Simulation summary

transition-state theory on r2SCAN+rVV10 (no better than guessing on published processes) run on bare TiN(100) versus amorphous SiO2 with 4.1 OH per nm², initial uptake of tricarbonyl(cycloheptatriene)molybdenum after the inhibitor butylphosphonic acid (100 Pa; a full layer wherever it stays), precursor at 10 Pa (remark: this method missed its lab check on sticking probabilities; first steps on ideal surfaces, not a film's selectivity; one patch of a glass that a learned potential made; the slab has a lower form; this approach missed its lab check on selectivity; uptake on SiO2 is rough; uptake on TiN(100) is rough) finished: log10 of the uptake rate ratio, TiN(100) versus SiO2, 150 °C = -87.6, log10 of the uptake rate ratio, TiN(100) versus SiO2, 250 °C = -71.5, log10 of the uptake rate ratio, TiN(100) versus SiO2, 350 °C = -60.5